Computed values

1. TiNbO4 in C2/m: r²SCAN+U mean Ti Bader volume 8.2 Å3, mean Nb Bader volume 9.6 Å3, mean O Bader volume 14.9 Å3
2. Nb4SnSiC2 in P-6m2: r2SCAN meta-GGA mean Nb Bader volume 13.4 Å3, mean Sn Bader volume 24.0 Å3, mean Si Bader volume 18.6 Å3, mean C Bader volume 11.6 Å3
3. CaPt4Au8 in I4/mmm: r2SCAN meta-GGA mean Ca Bader volume 13.5 Å3, mean Pt Bader volume 17.4 Å3, mean Au Bader volume 19.5 Å3
4. V2B in Fddd: r2SCAN meta-GGA mean V Bader volume 10.4 Å3, mean B Bader volume 10.5 Å3